Simulation summary

- monoclinic AlBiPAs (space group Cc): DFT-PBEsol (remark: doubtful: the gap is so narrow that the bands may be crossed or inverted) calculated smallest direct gap 0.713 eV
- rhombohedral Al2InBSb4 (space group R3m): PET-MAD-S 1.6 (machine-learned potential) (remark: without LO-TO splitting) top optical phonon 534 cm-1
- orthorhombic SbB3N4 (space group Pmm2): PBE+D3(BJ) density of states within about 0.2 eV of the Fermi level 0.219 states/eV per atom
- trigonal Ti2HfC3 (space group P-3m1): DFT-PBE volume 11.0 Å³/atom